With transition-state theory on optB88-vdW//r²SCAN+rVV10, we obtain for the reaction N-H* + RuCpEt(CO)2 → N-RuEt(CO)2* + CpH (RuCpEt(CO)2 = dicarbonyl(cyclopentadienyl)(ethyl)ruthenium) on amorphous Si3N4 with surface densities of 4.3 NH2 and 4.3 NH per nm² (cell footprint 1.16 nm², gas pressure set to 10 Pa) (remark: r2SCAN+rVV10 missed its lab check on sticking probabilities; a higher saddle may lie on the way; its edge-sharing tetrahedra may be unusually reactive; one patch of a glass that a learned potential made; the slab has a lower form) a Arrhenius activation energy of the reaction from the adsorbed state (250 °C) of 1.42 eV, a log10 of the rate constant of the reaction from the adsorbed state in s⁻¹ (250 °C) of -1.6, a log10 of the reverse rate constant in s⁻¹ (250 °C) of 8.6 and a log10 of the reaction probability per collision (250 °C) of -11.4. With rev-vdW-DF2, we obtain for CH2NH adsorbed on the Ir (111) facet a shortest bond from adsorbate C to surface Ir of 2.10 Å, a shortest bond from adsorbate N to surface Ir of 2.09 Å, a C-H bond length within the adsorbate of 1.10 Å, a C-N bond length within the adsorbate of 1.46 Å and a N-H bond length within the adsorbate of 1.03 Å. Calculations on a free-standing (111) slab of cubic (Fm-3m) ZrO2 with 2 cation layers (uncovered surfaces, symmetry kept fixed) with r²SCAN+rVV10 (remark: not checked against measurements; keeps its phase only while its symmetry is held; the k-mesh can miss a band edge) yield an electron affinity (from the bulk band edge, mean of both faces) of 3.14 eV. With hybrid DFT (HSE06), we obtain for antiperovskite Y3AlC (r2SCAN-relaxed structure) (remark: its Fermi surface is small, so slight doping could change this greatly) a product ρλ of resistivity and mean free path (constant mean free path) of 211 ×10⁻¹⁶ Ω m². With LAK on r²SCAN geometries, we obtain for an O atom (bonded to 1 In and 3 Zn; 2.80 Å from the defect) at an O vacancy holding two H (charge 0; as two H on metals; the missing O was bonded to 2 In and 2 Zn; nearest metals Zn at 1.8 Å, Zn at 2.0 Å, In at 2.2 Å, Ga at 3.4 Å and Ga at 3.5 Å) in InGaZnO4 (amorphous, quench rate = 270 K/ps) (remark: such values missed their lab check; a learned potential made the glass; includes a lasting rearrangement of the glass; the sign means little, as η is near 1) a quadrupole coupling C_Q of ¹⁷O of 1.14 MHz. Calculations on an In atom (neighbours O at 2.03, 2.12, 2.18 and 2.24 Å; H at 1.86 Å; nearest metal Zn at 2.83 Å; 1.86 Å from the defect) at an O vacancy holding one H (charge +1; as H on metal; the missing O was bonded to 4 In; nearest metals In at 1.9 Å, In at 2.2 Å, In at 2.5 Å, Zn at 2.9 Å and In at 2.9 Å) in amorphous In-Zn-O with In:Zn = 1:2 with HSE06 ΔSCF on r²SCAN geometries (remark: not checked against measurements; a learned potential made the glass; without the cell's charged background, about 0.2 eV higher per unit of positive charge) yield a core-level In 3d binding-energy shift (relative to its element's mean in the defect-free film) of 0.18 eV. Calculations on gaseous AlH(OSiH3) (name: hydrido(siloxo)aluminium) with binary-encounter-Bethe (BEB) theory on Hartree-Fock orbitals with an ωB97M-V threshold (remark: not checked against measurements) yield an electron-impact ionization rate coefficient (Maxwellian electrons, kT = 2 eV) of 4.9e-16 m³/s, an electron-impact ionization rate coefficient (Maxwellian electrons, kT = 3 eV) of 2.9e-15 m³/s, an electron-impact ionization rate coefficient (Maxwellian electrons, kT = 5 eV) of 1.5e-14 m³/s and an electron-impact ionization rate coefficient (Maxwellian electrons, kT = 10 eV) of 7e-14 m³/s. With ωB97X-D3(BJ), we obtain for gaseous NHF⁻ (triplet, in loosely held pieces, anion of: fluorohydridonitrogen) a Hirshfeld charge on the N atom of -0.33 e, a Hirshfeld charge on the H atom of 0.03 e, a Hirshfeld charge on the F atom of -0.70 e, a Hirshfeld spin population on the N atom of 1.90, a Hirshfeld spin population on the H atom of 0.09 and a Hirshfeld spin population on the F atom of 0.01. With B2GP-PLYP-D3(BJ)//ωB97X-D3(BJ), we obtain for the gas-phase ion-pair formation e⁻ + InH(NH2) → In(NH2)⁺ + H⁻ + e⁻ (remark: not checked against measurements) a thermochemical threshold energy at 0 K of 8.27 eV. With RPBE//r²SCAN+rVV10, we obtain for an inhibitor layer of CF3COOH (bound by CF3COOH → C2O2F3* + ½ H2) on clean (111) surface of copper (1.48 nm² supercell) (remark: r2SCAN+rVV10 missed its lab check on layers' densities and losses) a reaction energy per added molecule (from 4 to 4.7 per nm²) of 0.65 eV, a reaction energy per added molecule (from 4.7 to 5.4 per nm²) of 1.94 eV, a reaction energy per added molecule (from 5.4 to 6.1 per nm²) of 1.10 eV and a reaction energy per added molecule (from 6.1 to 6.7 per nm²) of 6.02 eV. Calculations on the reaction OH* + HCOOH → O2CH* + H2O on a-HfO2 with a surface OH coverage of 6.7 per nm² (cell footprint 1.19 nm², gas pressure set to 10 Pa) with transition-state theory on r²SCAN+rVV10 (remark: not checked against measurements; an upper limit; one patch of a glass that a learned potential made) yield a Arrhenius activation energy of desorption of the gaseous product (250 °C) of 1.07 eV, a log10 of the prefactor of desorption of the gaseous product in s⁻¹ (250 °C) of 17.0 and a log10 of the rate constant of desorption of the gaseous product in s⁻¹ (250 °C) of 6.7. Calculations on CH3 on Al/Rh-terminated RhAl(110) with optB88-vdW//rev-vdW-DF2 (remark: the same calculation in rev-vdW-DF2 missed its lab check) yield an adsorption energy (negative if bound) of -1.83 eV and a formation energy (against CH4(g) and H2(g)) of 0.58 eV. Calculations on one NO molecule in a-Si:H with 10 at.% H (H12Si108 model) with r²SCAN+rVV10 (remark: not checked against measurements; a learned potential made the glass; the search can miss sites where the gas takes an electron or reacts; for the intact gas, which may also react with the glass; in some cells the gas is partly an ion, which semilocal DFT favours) yield a solution energy at the lowest site (from the free gas, negative if bound, median over 5 cells) of -0.24 eV and a solution energy at the lowest site with zero-point energy (from the free gas, negative if bound, median over 5 cells) of -0.21 eV. Calculations on an O dangling bond with three Hf back bonds close to the interface of amorphous HfO2 on monolayer WS2 (a-HfO2 side of interface 2, d = 1.5 Å) with HSE06+D3(BJ) (remark: one site in one model; the defect moves or rebonds away from this site; this method missed its lab check) yield a transition level above valence band of monolayer WS2 (+1/-1) of 0.15 eV, a transition level below conduction band of monolayer WS2 (+1/-1) of 1.91 eV, a transition level above valence band of amorphous HfO2 (+1/-1) of 1.49 eV and a transition level below conduction band of amorphous HfO2 (+1/-1) of 4.06 eV. Calculations on the point defect V_O in hafnon (hafnium orthosilicate) (charge +1, spin 1/2, about Cs symmetry, nucleus: Si with 3 O at 1.61 Å, with the most spin) with DD-PBE0 on HSE06 geometries (remark: this charge is never the stable one; the isotropic part lacks core polarization) yield an isotropic ²⁹Si hyperfine coupling a of -519 MHz and an axial ²⁹Si hyperfine coupling b (A∥ = a + 2b) of -42.0 MHz. Calculations on W(cyclo[CCHCHCHCH])/W(110) with optB88-vdW//rev-vdW-DF2 (remark: the same calculation in rev-vdW-DF2 missed its lab check) yield a formation energy (against W(s), CH4(g) and H2(g)) of 5.30 eV. Calculations on O2-adsorbed α-quartz SiO2 (0001) surface, 9.7 geminal silanol groups/nm² (adsorbed without dissociation, 0.70/nm²) with rev-vdW-DF2//r²SCAN+rVV10 (remark: the same calculation in r2SCAN+rVV10 missed its lab check) yield an adsorption energy (negative if bound) of -0.10 eV. With RPBE//rev-vdW-DF2, we obtain for Mo(NH2)F4* dissociation to Mo(NH)F4* and H* on the Mo/N termination of β-Mo2N(001) an activation barrier from the adsorbed reactant of 1.35 eV. Calculations on an adatom of Se on free-standing monolayer 2H-WS2 with hybrid DFT (HSE06) (remark: such sites, shapes and spins missed their lab check) yield a net spin moment (charge +1) of 1 μB, a distance from the Se atom to its nearest neighbour, S (charge +1) of 2.11 Å, a height of the Se atom above the sheet's outer atomic plane (charge +1) of 2.06 Å, a Bader charge of the Se atom (charge +1) of 0.10 e, a net spin moment (charge 0) of 0.0 μB and a distance from the Se atom to its nearest neighbour, S (charge 0) of 2.10 Å. With RPBE//rev-vdW-DF2, we obtain for the reaction 8/3 MoSi2(s) + Mo(CO)6(g) → 3 SiO2(s) + 11/3 MoC(s) + 7/3 SiC(s) (remark: this method missed its lab check, putting depositions too far uphill) an electronic reaction energy of -11.24 eV, a reaction free energy with each gas at 1 bar (200 °C) of -9.18 eV, a reaction free energy with each gas at 1 bar (300 °C) of -8.74 eV and a reaction free energy with each gas at 1 bar (400 °C) of -8.31 eV. With rev-vdW-DF2, we obtain for pseudomorphic Nb on Au(110) (remark: the same calculation in r2SCAN+rVV10 missed its lab check on wetting; the program warned about an electronic state) a binding energy per atom of the first monolayer against free atoms (positive if bound) of 6.27 eV. Calculations on the reaction hfac* + HCOOH* → Hhfac* + HCOO* on Rh(111) (Hhfac: hexafluoroacetylacetone (enol), hfac: hexafluoroacetylacetonate) with RPBE//rev-vdW-DF2 (remark: not checked against measurements) yield a reaction energy (each species adsorbed separately) of -0.41 eV. Calculations on initially bare anatase TiO2(101), after replacing 3.4 O per nm² by S (1.16 nm² cell) with HSE06//r²SCAN+rVV10 yield a shift of the vacuum level from the unmodified surface (against the potential deep in the slab) of 0.63 eV. With harmonic transition-state theory on r²SCAN+rVV10//rev-vdW-DF2, we obtain for the elementary step CHNHC* + * → CHNC* + H* on Ru(10-11) (remark: the same calculation in rev-vdW-DF2 missed its lab check on barriers) a log10 of the forward rate constant in s⁻¹ (200 °C) of 3.2, a log10 of the forward rate constant in s⁻¹ (300 °C) of 5.0, a log10 of the forward rate constant in s⁻¹ (400 °C) of 6.3 and a log10 of the backward rate constant in s⁻¹ (300 °C, per site at unit coverages) of 1.9.